DFT results

Calculations on beta-HfNBr (space group R-3m) with HSE yield a calculated direct band gap of 3.48 eV.
Calculations on Cu2ZnSnSeS3 (space group P1) with HSE yield a calculated direct band gap of 1.16 eV and a calculated band gap with SOC of 1.15 eV.
Calculations on cubic Y2O3 (space group Ia-3) (no spin) with r²SCAN+rVV10 yield a calculated direct band gap of 4.63 eV. As measured, Y2O3 (Ia-3) has a band gap of 5.5 eV.
Calculations on Cs2CaH4 (space group I4/mmm) with HSE yield a calculated direct band gap of 4.09 eV and a calculated band gap with SOC of 4.07 eV.
Calculations on K2(N3)Br (space group P4/mbm) with HSE yield a calculated direct band gap of 4.99 eV, a mass density of 2.49 g/cm³ and a signed distance to the hull of all other phases (positive above) of 26 meV/atom.
With HSE, we obtain for CuAu-ordered InGaSb2 a calculated direct band gap of 0.39 eV and a calculated band gap with SOC of 0.13 eV. In the lab, Ga0.5In0.5Sb (alloy, F-43m) shows a band gap of 0.34 eV and a band gap of 0.43 eV.
Calculations on K3Er4Cu5Te10 (space group Pmn21) with HSE (remark: 4f levels left out) yield a calculated direct band gap of 1.06 eV and a calculated band gap with SOC of 0.93 eV.
With r²SCANh, we obtain for NaLaOsH6 (space group F-43m) a calculated direct band gap of 3.81 eV, a mass density of 6.06 g/cm³ and a signed distance to the hull of all other phases (positive above) of -117 meV/atom.
With r²SCAN, we obtain for Ga2SiTe (space group P-4m2) a calculated direct band gap of 1.35 eV.
Calculations on Ag2CO3 (space group P21/m) with HSE yield a calculated direct band gap of 2.81 eV, a calculated band gap with SOC of 2.05 eV, a mass density of 5.57 g/cm³ and a signed distance to the hull of all other phases (positive above) of -62 meV/atom. Experiment gives it a band gap of 2.5 eV (monoclinic) and a density of 6.077 g/cm³ (given as specific gravity).
Calculations on BeCdSi2P4 (space group I-4) with HSE yield a calculated direct band gap of 2.07 eV and a calculated band gap with SOC of 2.03 eV.
With HSE, we obtain for K2W2O7 (space group P21/c) a calculated direct band gap of 4.44 eV and a calculated band gap with SOC of 3.80 eV.
With HSE, we obtain for Na3LiGa4Se6 (space group C2/m) a calculated direct band gap of 2.23 eV and a calculated band gap with SOC of 2.19 eV.
Calculations on Mg3Ta2O8 (space group R-3m) with HSE yield a calculated direct band gap of 6.09 eV and a calculated band gap with SOC of 6.00 eV.
Calculations on KHoO2 (space group R-3m) with HSE (remark: 4f levels left out) yield a calculated direct band gap of 5.79 eV.
With HSE, we obtain for Sr2NiH5 (space group I4mm) a calculated direct band gap of 0.94 eV and a calculated band gap with SOC of 0.94 eV.
Calculations on Ba2SrI6 (space group P-62m) with HSE yield a calculated direct band gap of 3.70 eV and a calculated band gap with SOC of 3.34 eV.
With HSE, we obtain for Cu2CdSiSeS3 (space group Cm) a calculated direct band gap of 2.13 eV.
Calculations on WSiO5 (space group Cc) with HSE yield a calculated direct band gap of 4.60 eV and a calculated band gap with SOC of 4.52 eV.
With r²SCAN, we obtain for Ba2SmNbO6 (space group Fm-3m) (remark: 4f levels left out) a calculated direct band gap of 3.51 eV.
With HSE, we obtain for KCu2VSe4 (space group Ama2) a calculated direct band gap of 1.79 eV and a calculated band gap with SOC of 1.74 eV.
Calculations on K2Sr(SeO4)2 (space group R-3m) with HSE yield a calculated direct band gap of 6.09 eV and a calculated band gap with SOC of 6.09 eV.
With HSE, we obtain for K4ZnAs2 (space group R-3m) a calculated direct band gap of 1.44 eV and a calculated band gap with SOC of 1.35 eV.
With HSE, we obtain for InVCl3 (space group P63cm) a calculated direct band gap of 3.46 eV and a calculated band gap with SOC of 3.28 eV.